Computed values

Compound & Space group & System & Theory & Remark & Result \\
\hline
sinoite (Si$_2$N$_2$O) & - & boron-hydrogen pair (B$_{\mathrm{Si}}$–H$_{\mathrm{i}}$), charge +1, spin 1/2, about C1 symmetry, nucleus: O with 2 Si at 1.61 to 1.64 Å, 2.77 Å from the atom with the most spin & DD-PBE0 on HSE06 geometries & - & ¹⁷O isotropic hyperfine coupling constant -3.61 MHz; anisotropic ¹⁷O hyperfine coupling constant b (A∥ = a + 2b) -4.15 MHz; ¹⁷O NQCC -5.60 MHz; spin density integrated over the atom's Voronoi cell 0.021 electrons \\
gas-phase reaction NiCp2 + HF → NiCpF + CpH & - & - & PBE0-D3(BJ) & not checked against measurements & ΔH(298 K) of reaction 61.0 kJ/mol; molar reaction entropy Δ_rS_m at 298 K and 1 bar 42 J/(mol K) \\
aqueous equilibrium [Ce(H2O)8]³⁺ + C3H2O4²⁻ ⇌ [Ce(C3H2O4)(H2O)8]⁺ & - & ligand, in any protonation state: malonate & PBE0-D3(BJ)/SMD//B3LYP-D4 with 12 explicit outer waters & the same calculation in ωB97M-V/SMD missed its lab check; the method's mean absolute error on like measurements is 2.2 log units & log K for binding at 25 °C 3.1 \\
BaZrO$_3$ perovskite & - & (111) film at +2% biaxial strain, space group R-3c & r2SCAN+rVV10 & not checked against measurements & oxygen character of the valence-band-edge states 0.99; CBM Zr fraction 0.88; CBM Ba fraction 0.08 \\
neutral Ni atom interacting with a neutral W atom in vacuum & - & lowest electronic state found, relative to the separate atoms & scalar-relativistic LDA & not checked against measurements; lacks spin-orbit coupling, which matters here & interaction energy at a separation of 1.6 Å 1.337 eV; interaction energy at a separation of 1.8 Å -2.767 eV; interaction energy at a separation of 2 Å -3.958 eV \\
Si(100)-(2×1):H,OH with one of each on every dimer and all OH along the same edge of the row & - & C atom (in C3H6O2; bonded to 2 H and 2 C) of reacted EtCOOH (inserted into a surface Si-Si bond), coverage 0.85 per nm² & r2SCAN ΔSCF on r2SCAN+rVV10 geometries & other products may be lower & binding energy E$_b$ of the carbon 1s level with respect to the vacuum level of the surface without adsorbates (calibrated to one measured line) 289.49 eV \\
beta-Si3N4 & P63/m & Mg on Si's site next to interstitial O, in its lowest form at each charge & DD-r2SCAN & not checked against measurements & relaxation volume (charge state -2, electron reservoir at the VBM) 10.9 Å3; trace of the relaxation volume tensor for q = -2, E$_F$ at the CBM 6.4 Å3; formation energy shift per percent of tensile biaxial (001) strain, q = -2, at E$_F$ = E$_V$ -168 meV/%; minimum ∂E$_{form}$/∂ε over orientations, uniaxial tension along [100] with lateral relaxation, charge state -2, Fermi level at E$_v$ -137 meV/%; maximum strain derivative of the defect formation energy over orientations, uniaxial tension along [100], charge state -2, Fermi level at the VBM 34 meV/% \\
Si–O bond cleavage in Si(OH)$_3$-OSiH$_3$ (a cluster model of SiO$_2$) by NH$_2$O⁻ in aqueous solution & - & 3 further explicit waters, etchant at 1 mol/L, associative path & DLPNO-CCSD(T)/CBS//B3LYP-D4 plus ωB97M-V/SMD solvation & this method missed its lab check; the change with temperature is unreliable & log₁₀(k$_{TST}$/s⁻¹) per bond (80 °C, [etchant] = 1 M) 3.9 \\
tetragonal ZrO$_2$ & - & interstitial iron (Fe$_{\mathrm{i}}$) & DD-RSH-CAM & a lower state may be missing; this method missed its lab check on levels & FWHM at 300 K of the luminescence from hole capture by a centre of charge +2 0.72 eV \\
α-MoSi$_2$ & I4/mmm & ruthenium on the molybdenum site (Ru$_{\mathrm{Mo}}$) & r2SCAN meta-GGA & not checked against measurements & relaxation volume ΔV$_{rel}$ -2.0 Å3; slope of the defect formation energy versus biaxial strain in the (001) plane (tensile positive) 1 meV/%; slope of defect formation energy vs. axial tensile strain, uniaxial stress in the [100] direction 0 meV/% \\
a-In–Ga–Zn–O with cation ratio In:Ga:Zn = 4:2:3 & - & Ga atom (bonded to 4 O; 3.46 Å from the defect) at an O vacancy (charge 0; the missing O was bonded to 1 In, 1 Ga and 1 Zn; nearest metals In at 1.4 Å, Zn at 1.9 Å, Zn at 2.7 Å, Ga at 3.1 Å and In at 3.4 Å) & LAK on r2SCAN geometries & such values missed their lab check; a learned potential made the glass & C_Q (e²qQ/h) of ⁷¹Ga 15.5 MHz \\
monoclinic HfO$_2$ & - & interstitial nickel (Ni$_{\mathrm{i}}$), charge +2, no free-carrier scattering, 1e20 defects/cm³ & HSE06 (partly with r2SCAN force constants) + T-matrix and Boltzmann transport & the same calculation in r2SCAN missed its lab check on dopants that give free carriers; the defect's scattering is probably a little low; the host's anharmonic force constants fit less well than usual & average phonon-defect scattering rate at 1.5 THz 3.0 ns⁻¹; average phonon-defect scattering rate at 2 THz 7.9 ns⁻¹; average phonon-defect scattering rate at 3 THz 39 ns⁻¹; average phonon-defect scattering rate at 4 THz 71 ns⁻¹; average phonon-defect scattering rate at 6 THz 120 ns⁻¹; average phonon-defect scattering rate at 8 THz 93 ns⁻¹ \\
a-InGaZnO$_4$ (low density, 5.24 g/cc) & - & O atom (bonded to 1 Ga and 2 Zn; 3.15 Å from the defect) at interstitial H (charge -1; as a hydroxyl; nearest metals Zn at 2.4 Å, Zn at 2.5 Å, Zn at 2.6 Å, In at 3.1 Å and Ga at 3.3 Å) & HSE06 on r2SCAN geometries & such values missed their lab check; a learned potential made the glass; metals trap two of the electrons, and in HSE06 such forms are almost never as stable as charge +1; includes a lasting rearrangement of the glass; the sign means little, as η is near 1 & C_Q(¹⁷O) 4.26 MHz \\
interstitial O at the metastable form of the Σ5 (310)[001] symmetric tilt grain boundary in θ-CuAl2 & - & one solute atom per 0.91 nm² & r2SCAN meta-GGA & not checked against measurements; a lower structure may exist & effect of solute on work of separation, per solute atom, Rice-Wang (positive = cohesion-enhancing, negative = embrittling), ground-state solute site on either fracture surface 0.10 eV; areal change in separation energy caused by the solute, for the most favorable site on either fracture surface 0.02 J/m²; E$_{seg}$^FS (interstitial in bulk CuAl$_2$ → lowest-energy site on either fracture surface, negative = bound) -0.25 eV \\
the reaction Mo(N(CH3)2)2* → Mo(N(CH3)2)* + N(CH3)2* on Si-terminated Mo3Si(110) & - & - & rev-vdW-DF2 & this method missed its lab check & forward barrier E$_a$,fwd, referenced to the adsorbed reactant 0.72 eV \\
Pca2_1 ZrO$_2$ (001) slab in vacuum (6 cation layers) & - & polar axis c, 1×2 cell, with 2 × (OH⁻ added on the positive face and H⁺ added on the negative face), doped with 1 Si for Zr per 53 Å² cell, dopants in the outermost cation layer at the polarization's positive face & LDA on r2SCAN+rVV10 geometries & not checked against measurements; sensitive to the arrangement of H & Δ[E$_{vac}$(+P face) − E$_{vac}$(−P face)] on doping -0.05 eV \\
CO adsorbed on CHC-precovered Rh(111) with 4.0 CHC per nm² & - & 1.01 nm² cell & rev-vdW-DF2 & the surface itself rearranges & net QTAIM charge on the adsorbate -0.36 e; change in surface work function after adsorption 0.38 eV; ω$_{max}$ of the adsorbate (harmonic) 1725 1/cm \\
GaAl$_7$N$_8$ & Cm & hafnium on the gallium site (Hf$_{\mathrm{Ga}}$), an ordered alloy & DD-RSH-CAM & a lower state may be missing; this method missed its lab check on levels & FWHM at 300 K of the luminescence from hole capture by a centre of charge 0 0.72 eV \\
elementary step SiH$_2$I$_2$* → SiHI$_2$* + H* over the silicon-terminated (021) facet of C49-phase TiSi$_2$ (axis convention a < c < b) & - & - & harmonic transition-state theory on optB88-vdW//rev-vdW-DF2 & the same calculation in rev-vdW-DF2 missed its lab check on barriers; the surface itself rearranges; it probably has a faster way to split; the saddle is mainly another motion than the bond's breaking; further bonds break past the saddle & log10 of the backward rate constant in site⁻¹ s⁻¹ at 300 °C and unit coverages 1.1 \\
bond-breaking step that turns adsorbed CH$_3$C(CH)NCHCHNC(CH$_3$)CH$_3$ into adsorbed CH$_3$C(CH)NCHCHNC(CH$_2$)CH$_3$ plus hydrogen adatom on Al/Ni-terminated NiAl(110) & - & - & harmonic transition-state theory on rev-vdW-DF2 & this method missed its lab check on barriers & log10(k$_f$/s⁻¹) at 200 °C 4.7; log10(k$_f$/s⁻¹) at 300 °C 6.1; log10(k$_f$/s⁻¹) at 400 °C 7.0; log10 of the backward rate constant in site⁻¹ s⁻¹ at 300 °C and unit coverages 6.8 \\
clean Ru(0001) vs. amorphous SiO$_2$ with 4.1 OH/nm² & - & initial uptake of bis(ethylcyclopentadienyl)ruthenium after the inhibitor (dimethylamino)trimethylsilane (100 Pa; a full layer wherever it stays), precursor at 10 Pa & transition-state theory on optB88-vdW//r2SCAN+rVV10 (no better than guessing on published processes) & r2SCAN+rVV10 missed its lab check on sticking probabilities; first steps on ideal surfaces, not a film's selectivity; one patch of a glass that a learned potential made; the slab has a lower form; this approach missed its lab check on selectivity; uptake on Ru(0001) is rough; uptake on SiO2 may be too high & log10[uptake rate on Ru(0001) / uptake rate on SiO$_2$] at 150 °C 43.2; log10[uptake rate on Ru(0001) / uptake rate on SiO$_2$] at 250 °C 35.2 \\
aqueous reaction H3PO4 + Zn(OH)(OSn(OH)3)(H2O)2 → Zn(OH)(OP(O)(OH)2)(H2O)2 + Sn(OH)4 & - & undissociated molecules at 1 mol/L in pure water, no explicit solvent & r2SCAN-D4/SMD//B3LYP-D4 & checked against only a few measurements & reaction Gibbs energy Δ$_r$G at 25 °C -68.8 kJ/mol \\
γ-InSe & - & boron on the selenium site (B$_{\mathrm{Se}}$), on the 3a site with 3 In neighbours at a mean 2.65 Å, with the pure elements as reservoirs & r2SCAN+rVV10 with HSE06 band edges & not checked against measurements & defect formation energy E^f for a mid-gap Fermi level 4.36 eV; equilibrium charge state for a mid-gap Fermi level -1 e \\
H$_2$O + SiH$_3$(GeH$_3$) → SiH$_2$(OH)(GeH$_3$) + H$_2$ (in water) & - & undissociated molecules at 1 mol/L in pure water, no explicit solvent & PBE0-D3(BJ)/SMD//B3LYP-D4 & checked against only a few measurements & reaction Gibbs energy Δ$_r$G at 25 °C -42.6 kJ/mol \\
MoC & P$\bar{6}$m2 & 1/3[11$\bar{2}$0](0001) slip & PBEsol on r2SCAN geometries & not checked against measurements & γ$_{us}$ (normal relaxation only) 3924 mJ/m² \\
SiC & P6$_3$mc & phosphorus replacing silicon at the carbon-core 30° Shockley partial basal dislocation, 4H polytype, Burgers vector 1/3⟨1-100⟩, line along ⟨11-20⟩, glide plane (0001), core structure: glide set, with its core atoms paired along the line, one defect per 12.3 Å of line & r2SCAN meta-GGA & this method missed its lab check in Si & dislocation binding energy for a Fermi level 0.44 eV above the valence band maximum, positive if attractive 0.31 eV; dislocation binding energy for a Fermi level 1.85 eV above the valence band maximum, positive if attractive 1.37 eV \\
C & Fd$\bar{3}$m & vanadium at a substitutional site, charge -1, 2 unpaired electrons, no free-carrier scattering & r2SCAN + T-matrix and Boltzmann transport & this method missed its lab check on dopants that give free carriers; leaves out scattering by the defect's spin or reorientation & defect concentration for a 10% reduction in lattice thermal conductivity at 300 K 1.4e+18 cm^-3; defect concentration for a 50% reduction in lattice thermal conductivity at 300 K 2e+19 cm^-3 \\
polar orthorhombic (Pca21) HfO$_2$ with Yb on 12.5% of the cation sites and compensating vacancies on 3.12% of the O sites & - & stress-free, one quasi-random Hf28Yb4O62 cell, uniform polarization reversal with oxygen crossing the cation planes, through Pbcm & DFT-LDA & the same calculation in r2SCAN+rVV10 missed its lab check; real films switch at far lower fields & intrinsic E$_c$ from the steepest slope of the path (forward) 26.4 MV/cm; homogeneous-switching coercive field from the path's steepest slope, backward 30.0 MV/cm \\
α-quartz SiO$_2$ & P3$_2$21 & arsenic-tin pair (As$_{\mathrm{Si}}$–Sn$_{\mathrm{Si}}$), charge +1, atom: Sn with 4 O at 1.89 to 2.00 Å, part of the defect & r2SCAN ΔSCF & such values missed their lab check, which had only other elements & ΔE$_B$(Sn 3d) relative to Sn_Si (q = 0) 1.15 eV; Sn 3d initial-state CLS vs. Sn_Si (q = 0) 1.22 eV; final-state contribution to the Sn 3d core-level shift relative to Sn on the Si site in charge state 0 -0.07 eV \\
polar orthorhombic (Pca21) ZrO$_2$ with Sc on 6.25% of the cation sites and compensating vacancies on 1.56% of the O sites & - & (111) film at +2% biaxial strain, one quasi-random Zr30Sc2O63 cell & r2SCAN+rVV10 & - & effective coordination of Sc atoms 6.0; average bond length l$_{av}$ of Sc 2.142 angstrom; effective coordination of Zr atoms 6.5; average bond length l$_{av}$ of Zr 2.150 angstrom; effective coordination of O atoms 3.3; average bond length l$_{av}$ of O 2.150 angstrom \\
bond scission in CH$_3$CHCHC* yielding CH$_3$CCHC* + H* on Si-terminated HfSi(210) (axes chosen so that b < c < a) & - & - & RPBE//rev-vdW-DF2 & not checked against measurements & reaction energy for separately adsorbed reactants and products 0.47 eV \\
bare TiN(100) surface & - & intact adsorbed BuSH, coverage 0.86 per nm² & r2SCAN on r2SCAN+rVV10 geometries & - & work function (WF) of the surface with the adsorbed species 2.25 eV \\